{"compound": "orthorhombic Cs2SiP2", "space_group": "Ibam, No. 72", "method": "r2SCAN+rVV10 and r2SCAN", "mean energy of the longitudinal polar phonons [meV]": 22}
{"compound": "tetragonal strontium gold sulfide (SrAu2S2)", "space_group": "I4_1/amd, No. 141", "method": "r2SCAN+rVV10 and r2SCAN", "mean energy of the longitudinal polar phonons [meV]": 17}
{"compound": "triclinic gallium sulfide (GaS2)", "space_group": "P-1, No. 2", "method": "r2SCAN+rVV10 and r2SCAN", "mean energy of the longitudinal polar phonons [meV]": 27}
{"compound": "orthorhombic ordered ZnSn0.5Ge0.5N2", "space_group": "Pmn2_1, No. 31", "method": "r²SCAN", "mean energy of the longitudinal polar phonons [meV]": 78}
{"compound": "tetragonal scandium molybdenum oxide (Sc2MoO6)", "space_group": "P4_2/mnm, No. 136", "method": "r²SCAN", "mean energy of the longitudinal polar phonons [meV]": 80}
{"compound": "tetragonal ordered GaSb0.5P0.5", "space_group": "P-4m2, No. 115", "method": "r2SCAN+rVV10 and r2SCAN", "mean energy of the longitudinal polar phonons [meV]": 38}
{"compound": "tetragonal BaSeS2", "space_group": "P-42_1m, No. 113", "method": "r2SCAN+rVV10 and r2SCAN", "mean energy of the longitudinal polar phonons [meV]": 22}
{"compound": "YSiS3", "space_group": "P21/c", "method": "r²SCAN", "mean energy of the longitudinal polar phonons [meV]": 31}
{"compound": "orthorhombic MgBa2AsP", "space_group": "Cmc2_1, No. 36", "method": "r2SCAN+rVV10 and r2SCAN", "mean energy of the longitudinal polar phonons [meV]": 28}
{"compound": "orthorhombic YLa2SbO7", "space_group": "Imma, No. 74", "method": "r²SCAN", "mean energy of the longitudinal polar phonons [meV]": 60}
{"compound": "orthorhombic thallium copper hafnium sulfide (TlCuHfS3)", "space_group": "Cmcm, No. 63", "method": "r²SCAN", "mean energy of the longitudinal polar phonons [meV]": 26}
{"compound": "triclinic Ag2Cr2O7 (silver bichromate)", "space_group": "P-1, No. 2", "method": "r²SCAN", "mean energy of the longitudinal polar phonons [meV]": 25}
{"compound": "monoclinic Pr3Si2S8I", "space_group": "C2/c, No. 15", "method": "r²SCAN", "mean energy of the longitudinal polar phonons [meV]": 27}
{"compound": "orthorhombic calcium aluminum rhodium oxide (Ca2AlRhO5)", "space_group": "Cmc2_1, No. 36", "method": "r²SCAN", "mean energy of the longitudinal polar phonons [meV]": 63}
{"compound": "SiS2-type beryllium chloride", "method": "r2SCAN+rVV10 and r2SCAN", "mean energy of the longitudinal polar phonons [meV]": 77}
{"compound": "orthorhombic ordered Hg0.25Cd0.75S", "space_group": "Pmn2_1, No. 31", "method": "r2SCAN+rVV10 and r2SCAN", "mean energy of the longitudinal polar phonons [meV]": 31}
{"compound": "PbSe", "space_group": "Cmcm", "method": "r2SCAN+rVV10 and r2SCAN", "mean energy of the longitudinal polar phonons [meV]": 16}
{"compound": "LiSrSb", "space_group": "Pnma", "method": "r2SCAN+rVV10 and r2SCAN", "mean energy of the longitudinal polar phonons [meV]": 22}
{"compound": "Ba2AlNbO6", "space_group": "Fm-3m", "method": "r²SCAN", "mean energy of the longitudinal polar phonons [meV]": 79}
{"compound": "tetragonal Sr3BN3", "space_group": "P4/mmm, No. 123", "method": "r²SCAN", "mean energy of the longitudinal polar phonons [meV]": 48}
{"compound": "orthorhombic strontium titanium oxide (SrTi2O5)", "space_group": "Cmcm, No. 63", "method": "r²SCAN", "mean energy of the longitudinal polar phonons [meV]": 81}
{"compound": "BaAg2SnSe2S2", "space_group": "C2", "method": "r2SCAN+rVV10 and r2SCAN", "mean energy of the longitudinal polar phonons [meV]": 19}
{"compound": "orthorhombic ZnSr2SbAs", "space_group": "Cmc2_1, No. 36", "method": "r2SCAN+rVV10 and r2SCAN", "mean energy of the longitudinal polar phonons [meV]": 21}
{"compound": "pyrite-type CdSe2", "space_group": "Pa-3", "method": "r2SCAN+rVV10 and r2SCAN", "mean energy of the longitudinal polar phonons [meV]": 18}